Computed values

With optB86b-vdW on r2SCAN geometries, we obtain for In solute in RuAl (ruthenium aluminide) [Pm3̄m] (chemical potentials bounded by the elemental phases or spontaneous vacancy formation, competing compounds not considered) (remark: the same calculation in r2SCAN missed its lab check; this route is in doubt) an equilibrium activation energy for diffusion by the Ru vacancy mechanism, relative to its most stable site (Ru-rich limit) of 4.19 eV, a Q (V_Al mechanism, equilibrium, Ru-rich, from the most stable site) of 5.27 eV, a Q (V_Ru mechanism, equilibrium, Al-rich, from the most stable site) of 2.57 eV and an equilibrium activation energy for diffusion by the Al vacancy mechanism, relative to its most stable site (Al-rich limit) of 8.68 eV.
Calculations on dissolved Zr in Ru2Al3 [I4/mmm] (rich limits set by the pure elements or spontaneous vacancies, ignoring other compounds) with optB86b-vdW on r2SCAN geometries (remark: the same calculation in r2SCAN missed its lab check; this route is in doubt) yield an equilibrium activation energy for diffusion by the Ru vacancy mechanism, relative to its most stable site (Ru-rich limit) of 7.76 eV, a Q (V_Al mechanism, equilibrium, Ru-rich, from the most stable site) of 3.16 eV, a Q (V_Ru mechanism, equilibrium, Al-rich, from the most stable site) of 3.38 eV and an equilibrium activation energy for diffusion by the Al vacancy mechanism, relative to its most stable site (Al-rich limit) of 4.36 eV.
Calculations on Ni solute in RuSi (ruthenium monosilicide) [Pm3̄m] (chemical potentials bounded by the elemental phases or spontaneous vacancy formation, competing compounds not considered) with optB86b-vdW on r2SCAN geometries (remark: the same calculation in r2SCAN missed its lab check; this route is in doubt) yield an equilibrium activation energy for diffusion by the Ru vacancy mechanism, relative to its most stable site (Ru-rich limit) of 5.02 eV and a Q (V_Ru mechanism, equilibrium, Si-rich, from the most stable site) of 3.89 eV.
Calculations on Si solute in RuTi [Pm3̄m] (chemical potentials bounded by the elemental phases or spontaneous vacancy formation, competing compounds not considered) with RPBE on r2SCAN geometries (remark: the same calculation in r2SCAN missed its lab check; this route is in doubt) yield an equilibrium activation energy for diffusion by the Ru vacancy mechanism, relative to its most stable site (Ru-rich limit) of 8.57 eV, a Q (V_Ti mechanism, equilibrium, Ru-rich, from the most stable site) of 4.43 eV, a Q (V_Ru mechanism, equilibrium, Ti-rich, from the most stable site) of 4.57 eV and an equilibrium activation energy for diffusion by the Ti vacancy mechanism, relative to its most stable site (Ti-rich limit) of 6.35 eV.